DFT results

HSE06+D3(BJ) gives a vacant O site near the amorphous SiO2/monolayer MoS2 interface (4.0 Å into the amorphous SiO2 from interface 2, at a site bonded to 2 Si) (remark: one site in one model; this method missed its lab check) an effective Hubbard correlation energy U of the defect at charge +1 of -0.41 eV.